Calculated properties

When the (110) surface of GaSb (F-43m) is measured, the ionisation energy is 4.76 eV (single crystal, (110) face, photoelectric threshold). At the PBE level, the (110) surface of zinc-blende GaSb (F-43m) (6.6 Å film) shows an ionization energy of 4.59 eV.